Computed values

VZn₂Al (#123) by DFT (r2SCAN) -> highest magnetic moment on any atom 1.14 μB, spontaneous magnetization 0.00 T, absolute DOS spin polarization at EF 0.00 %, energy change from FM to the most stable non-FM ordering -11 meV per magnetic atom
La₅RhBi₂ (#62) by r²SCAN+rVV10 (remark: the magnetic order is undecided) -> highest magnetic moment on any atom 0.05 μB, spontaneous magnetization 0.01 T, absolute DOS spin polarization at EF 5 %